Computed values

Sr2La2ZnW2O12 (R-3m)
functional: r2SCAN
mass density: 7.388 g cm⁻³
average nearest-neighbor distance: 2.070 angstrom
a: 5.596 angstrom
cell length c: 26.81 angstrom
average nearest-neighbor distance at the 6-coordinate Zn site: 2.035 angstrom

ordered HfAuAl₁.₅Ga₀.₅ (Fmmm)
functional: r2SCAN
mass density: 11.01 g cm⁻³
average nearest-neighbor distance: 2.850 angstrom
a: 7.941 angstrom
b lattice parameter: 8.179 angstrom
cell length c: 8.377 angstrom
average nearest-neighbor distance at the 12-coordinate Hf site: 2.888 angstrom

Cr5 Mg1 Te8 (F4̄3m)
functional: PBEsol
mass density: 5.895 g cm⁻³
average nearest-neighbor distance: 2.688 angstrom
a: 11.37 angstrom
average nearest-neighbor distance at the 4-coordinate Te site: 2.711 angstrom

Cr1 Cu1 Te2 (R3̄m)
functional: r2SCAN
mass density: 5.594 g cm⁻³
average nearest-neighbor distance: 2.509 angstrom
a: 4.049 angstrom
cell length c: 23.25 angstrom
average nearest-neighbor distance at the 2-coordinate Cu site: 2.429 angstrom

ordered Ge₀.₇₅Sn₀.₂₅Se₀.₅Te₀.₅ (P4/mmm)
functional: r2SCAN
mass density: 5.982 g cm⁻³
average nearest-neighbor distance: 2.899 angstrom
a: 4.205 angstrom
cell length c: 11.77 angstrom
average nearest-neighbor distance at the 6-coordinate Ge site: 2.954 angstrom

URuGa5 (P4/mmm)
functional: PBEsol
remark: not the ground state
mass density: 9.327 g cm⁻³
average nearest-neighbor distance: 2.639 angstrom
a: 4.285 angstrom
cell length c: 6.669 angstrom
average nearest-neighbor distance at the 8-coordinate Ru site: 2.520 angstrom
measured: c = 6.8 Å (HoGa5Co type)

La2In2Ge (Cmcm)
functional: r2SCAN
mass density: 6.699 g cm⁻³
average nearest-neighbor distance: 2.967 angstrom
a: 4.254 angstrom
b lattice parameter: 28.31 angstrom
cell length c: 4.776 angstrom
average nearest-neighbor distance at the 3-coordinate In site: 2.764 angstrom

HfO2 (P3121)
functional: PBEsol
mass density: 4.822 g cm⁻³
average nearest-neighbor distance: 1.932 angstrom
a: 6.116 angstrom
cell length c: 6.713 angstrom
average nearest-neighbor distance at the 4-coordinate Hf site: 1.932 angstrom
measured: HfO2 (tetragonal, P42/nmc): density 10.01 g/cm³ (theoretical density)

Co2 Cu1 Hf2 (P4/mbm)
functional: r2SCAN
mass density: 11.94 g cm⁻³
average nearest-neighbor distance: 2.532 angstrom
a: 6.749 angstrom
cell length c: 3.287 angstrom
average nearest-neighbor distance at the 14-coordinate Cu site: 2.936 angstrom

ordered Sn₀.₅Si₀.₅Pb₃ (Amm2)
functional: PBEsol
mass density: 10.35 g cm⁻³
average nearest-neighbor distance: 3.181 angstrom
a: 3.529 angstrom
b lattice parameter: 11.19 angstrom
cell length c: 11.30 angstrom
average nearest-neighbor distance at the 4-coordinate Pb site: 3.319 angstrom

Ir1 Ni12 Rh3 (Imm2)
functional: r2SCAN
mass density: 9.735 g cm⁻³
average nearest-neighbor distance: 2.364 angstrom
a: 4.034 angstrom
b lattice parameter: 14.59 angstrom
cell length c: 6.985 angstrom
avg. 1NN shell distance (Ni site): 2.565 angstrom

BaAgSi6 (P4/mmm)
functional: PBEsol
mass density: 4.503 g cm⁻³
average nearest-neighbor distance: 2.565 angstrom
a: 4.712 angstrom
cell length c: 6.871 angstrom
average nearest-neighbor distance at the 5-coordinate Si site: 2.549 angstrom

Nb4InSnC2 (P-6m2)
functional: r2SCAN
mass density: 8.236 g cm⁻³
average nearest-neighbor distance: 2.397 angstrom
a: 3.220 angstrom
cell length c: 14.13 angstrom
average nearest-neighbor distance at the 3-coordinate Nb site: 2.196 angstrom

Sr2InBi5 (Cmmm)
functional: r2SCAN
mass density: 8.742 g cm⁻³
average nearest-neighbor distance: 3.490 angstrom
a: 9.732 angstrom
b lattice parameter: 10.27 angstrom
cell length c: 5.075 angstrom
min. NN distance for Bi: 3.437 angstrom

W2PtAl3 (R-3m)
functional: r2SCAN
mass density: 12.19 g cm⁻³
average nearest-neighbor distance: 2.550 angstrom
a: 5.085 angstrom
cell length c: 11.75 angstrom
average nearest-neighbor distance at the 16-coordinate W site: 2.960 angstrom

Au2 Cd1 Ge1 S4 (I4̄2m)
functional: PBEsol
mass density: 6.593 g cm⁻³
average nearest-neighbor distance: 2.356 angstrom
a: 5.634 angstrom
average nearest-neighbor distance at the 4-coordinate Au site: 2.472 angstrom

B2 Fe3 Ho1 (P6/mmm)
functional: PBEsol
mass density: 9.206 g cm⁻³
average nearest-neighbor distance: 2.201 angstrom
a: 4.996 angstrom
cell length c: 2.954 angstrom
average nearest-neighbor distance at the 4-coordinate Fe site: 2.064 angstrom

NbV2Ge (Ama2)
functional: r2SCAN
mass density: 7.605 g cm⁻³
average nearest-neighbor distance: 2.483 angstrom
a: 4.917 angstrom
b lattice parameter: 6.844 angstrom
cell length c: 6.940 angstrom
average nearest-neighbor distance at the 12-coordinate Ge site: 2.733 angstrom

Cd2HgS3 (Imm2)
functional: r2SCAN
mass density: 5.612 g cm⁻³
average nearest-neighbor distance: 2.552 angstrom
a: 4.180 angstrom
b lattice parameter: 12.52 angstrom
cell length c: 5.897 angstrom
average nearest-neighbor distance at the 4-coordinate S site: 2.556 angstrom

TiNb4Pt3 (Cmmm)
functional: r2SCAN
mass density: 12.67 g cm⁻³
average nearest-neighbor distance: 2.711 angstrom
a: 6.827 angstrom
b lattice parameter: 8.918 angstrom
cell length c: 4.325 angstrom
average nearest-neighbor distance at the 12-coordinate Nb site: 2.901 angstrom

C6 Ge2 Si5 Zr3 (P3m1)
functional: r2SCAN+rVV10
mass density: 4.602 g cm⁻³
average nearest-neighbor distance: 2.012 angstrom
a: 3.250 angstrom
cell length c: 24.91 angstrom
avg. 1NN shell distance (Zr site): 2.118 angstrom

Zr4NiIrGe2Si2 (Cm)
functional: r2SCAN
mass density: 8.041 g cm⁻³
average nearest-neighbor distance: 2.533 angstrom
a: 10.18 angstrom
b lattice parameter: 3.929 angstrom
cell length c: 9.604 angstrom
cell angle beta (conventional cell): 118.5 degrees

Ta1 W5 Zr4 (P4/mmm)
functional: r2SCAN
mass density: 13.27 g cm⁻³
average nearest-neighbor distance: 2.861 angstrom
a: 3.298 angstrom
cell length c: 16.86 angstrom
average nearest-neighbor distance at the 8-coordinate Zr site: 2.898 angstrom

Ca1 F6 Lu1 Na1 (P3)
functional: HSE06
mass density: 5.364 g cm⁻³
average nearest-neighbor distance: 2.292 angstrom
a: 5.975 angstrom
cell length c: 3.525 angstrom
average nearest-neighbor distance at the 9-coordinate Lu site: 2.298 angstrom